MgTiIrAl in F-43m
functional: HSE06 hybrid DFT
single-crystal elastic constant C44: 129.2 GPa
Poisson's ratio (Voigt–Reuss–Hill average): 0.284
aggregate compressional wave velocity V_P: 5.849 km/s
polycrystalline transverse sound velocity: 3.210 km/s
Debye temperature from elastic constants: 433.6 K

Hf4C2AsS in P-6m2
functional: PET-OMat-S (machine-learned potential)
single-crystal elastic constant C44: 142.3 GPa
Poisson's ratio (Voigt–Reuss–Hill average): 0.227
aggregate compressional wave velocity V_P: 5.289 km/s
polycrystalline transverse sound velocity: 3.144 km/s
Debye temperature from elastic constants: 416.5 K

trigonal FeCoAl in P3m1, no. 156
functional: PET-OMat-S (machine-learned potential)
single-crystal elastic constant C44: 88.81 GPa
Poisson's ratio (Voigt–Reuss–Hill average): 0.261
aggregate compressional wave velocity V_P: 6.715 km/s
polycrystalline transverse sound velocity: 3.819 km/s
Debye temperature from elastic constants: 559.7 K

hexagonal LaCeCu2Sn2 in P-6m2, no. 187
functional: MACE-MPA-0 (machine-learned potential)
single-crystal elastic constant C44: 44.08 GPa
Poisson's ratio (Voigt–Reuss–Hill average): 0.248
aggregate compressional wave velocity V_P: 3.796 km/s
polycrystalline transverse sound velocity: 2.198 km/s
Debye temperature from elastic constants: 250.5 K

Y4Pd3Pt in P4/mmm
functional: MACE-MPA-0 (machine-learned potential)
single-crystal elastic constant C44: 29.42 GPa
Poisson's ratio (Voigt–Reuss–Hill average): 0.342
aggregate compressional wave velocity V_P: 3.877 km/s
polycrystalline transverse sound velocity: 1.899 km/s
Debye temperature from elastic constants: 227.6 K

trigonal PtPd2Te3Se3 in P3m1, no. 156
functional: MACE-MPA-0 (machine-learned potential)
single-crystal elastic constant C44: 14.65 GPa
Poisson's ratio (Voigt–Reuss–Hill average): 0.331
aggregate compressional wave velocity V_P: 3.077 km/s
polycrystalline transverse sound velocity: 1.546 km/s
Debye temperature from elastic constants: 180.7 K

trigonal Cd5HgS5Te in P3m1, no. 156
functional: Stillinger-Weber (force field)
single-crystal elastic constant C44: 30.33 GPa
Poisson's ratio (Voigt–Reuss–Hill average): 0.267
aggregate compressional wave velocity V_P: 4.330 km/s
polycrystalline transverse sound velocity: 2.442 km/s
Debye temperature from elastic constants: 272.2 K

UIr3 in Pm-3m
functional: DFT-LDA
single-crystal elastic constant C44: 149.0 GPa
Poisson's ratio (Voigt–Reuss–Hill average): 0.306
aggregate compressional wave velocity V_P: 4.830 km/s
polycrystalline transverse sound velocity: 2.554 km/s
Debye temperature from elastic constants: 338.9 K
experiment: Debye temperature = 293 K (AuCu3 type, polycrystal, calorimetric, low-temperature specific heat)

tetragonal KLiZnS2 in I-4m2, no. 119, on the lattice of RbLiZnS2
functional: PET-MAD-S 1.6 (machine-learned potential)
single-crystal elastic constant C44: 3.94 GPa
Poisson's ratio (Voigt–Reuss–Hill average): 0.284

tetragonal Pd5Ag4 in I4/mmm, no. 139
functional: EAM (force field)
single-crystal elastic constant C44: 59.17 GPa
Poisson's ratio (Voigt–Reuss–Hill average): 0.377
aggregate compressional wave velocity V_P: 4.176 km/s
polycrystalline transverse sound velocity: 1.856 km/s
Debye temperature from elastic constants: 249.4 K

tetragonal AuAlSnSe4 in I-4, no. 82
functional: PET-MAD-S 1.6 (machine-learned potential)
single-crystal elastic constant C44: 0.60 GPa
Poisson's ratio (Voigt–Reuss–Hill average): 0.427

rhombohedral BaPbCl in R-3m, no. 166
functional: r²SCAN+D3(BJ)
single-crystal elastic constant C44: 21.38 GPa
Poisson's ratio (Voigt–Reuss–Hill average): 0.300

tetragonal Hf5SnSi2 in I4/mcm, no. 140
functional: PET-OMat-S (machine-learned potential)
single-crystal elastic constant C44: 68.29 GPa
Poisson's ratio (Voigt–Reuss–Hill average): 0.283
aggregate compressional wave velocity V_P: 4.290 km/s
polycrystalline transverse sound velocity: 2.359 km/s
Debye temperature from elastic constants: 290.3 K

ScB4P5 in I-4
functional: PET-MAD-S 1.6+D3(BJ) (machine-learned potential)
single-crystal elastic constant C44: 50.86 GPa
Poisson's ratio (Voigt–Reuss–Hill average): 0.331
aggregate compressional wave velocity V_P: 7.917 km/s
polycrystalline transverse sound velocity: 3.978 km/s
Debye temperature from elastic constants: 554.1 K

tetragonal Ti2TaW5 in P4_2/mmc, no. 131
functional: EAM (force field)
single-crystal elastic constant C44: 130.3 GPa
Poisson's ratio (Voigt–Reuss–Hill average): 0.290
aggregate compressional wave velocity V_P: 5.004 km/s
polycrystalline transverse sound velocity: 2.719 km/s
Debye temperature from elastic constants: 354.9 K

PdIn2 in Fm-3m
functional: HSE06 hybrid DFT
single-crystal elastic constant C44: 27.55 GPa
Poisson's ratio (Voigt–Reuss–Hill average): 0.359
aggregate compressional wave velocity V_P: 3.777 km/s
polycrystalline transverse sound velocity: 1.773 km/s
Debye temperature from elastic constants: 212.5 K

rhombohedral V3Mn4Si in R-3m, no. 166
functional: PET-OMat-S (machine-learned potential)
single-crystal elastic constant C44: 128.4 GPa
Poisson's ratio (Voigt–Reuss–Hill average): 0.259
aggregate compressional wave velocity V_P: 7.178 km/s
polycrystalline transverse sound velocity: 4.096 km/s
Debye temperature from elastic constants: 598.5 K

trigonal BeCd5S4Te2 in P3m1, no. 156
functional: BEEF-vdW
single-crystal elastic constant C44: 12.24 GPa
Poisson's ratio (Voigt–Reuss–Hill average): 0.350
aggregate compressional wave velocity V_P: 3.725 km/s
polycrystalline transverse sound velocity: 1.790 km/s
Debye temperature from elastic constants: 198.2 K

tetragonal Y2HfN2S2 in I4/mmm, no. 139
functional: MACE-MPA-0 (machine-learned potential)
single-crystal elastic constant C44: 44.20 GPa
Poisson's ratio (Voigt–Reuss–Hill average): 0.271
aggregate compressional wave velocity V_P: 5.995 km/s
polycrystalline transverse sound velocity: 3.359 km/s
Debye temperature from elastic constants: 432.1 K

rhombohedral ScCuOTe in R-3m, no. 166
functional: SevenNet-0 (machine-learned potential)
single-crystal elastic constant C44: 35.91 GPa
Poisson's ratio (Voigt–Reuss–Hill average): 0.362
aggregate compressional wave velocity V_P: 4.392 km/s
polycrystalline transverse sound velocity: 2.041 km/s
Debye temperature from elastic constants: 263.9 K

rhombohedral BaCoF6 in R-3m, no. 166
functional: PET-OMat-S (machine-learned potential)
single-crystal elastic constant C44: 13.96 GPa
Poisson's ratio (Voigt–Reuss–Hill average): 0.333
aggregate compressional wave velocity V_P: 3.932 km/s
polycrystalline transverse sound velocity: 1.967 km/s
Debye temperature from elastic constants: 270.8 K

Pt12CuNi2 in I4/m
functional: SevenNet-0 (machine-learned potential)
single-crystal elastic constant C44: 70.95 GPa
Poisson's ratio (Voigt–Reuss–Hill average): 0.404
aggregate compressional wave velocity V_P: 3.824 km/s
polycrystalline transverse sound velocity: 1.537 km/s
Debye temperature from elastic constants: 210.6 K

tetragonal ScAgGe2 in P4/nmm, no. 129
functional: PET-MAD-S 1.6 (machine-learned potential)
single-crystal elastic constant C44: 48.19 GPa
Poisson's ratio (Voigt–Reuss–Hill average): 0.288
aggregate compressional wave velocity V_P: 4.641 km/s
polycrystalline transverse sound velocity: 2.533 km/s
Debye temperature from elastic constants: 320.5 K

tetragonal Ta2Fe3Al in P4/mmm, no. 123
functional: PET-OMat-S (machine-learned potential)
single-crystal elastic constant C44: 83.66 GPa
Poisson's ratio (Voigt–Reuss–Hill average): 0.318
aggregate compressional wave velocity V_P: 5.217 km/s
polycrystalline transverse sound velocity: 2.696 km/s
Debye temperature from elastic constants: 377.1 K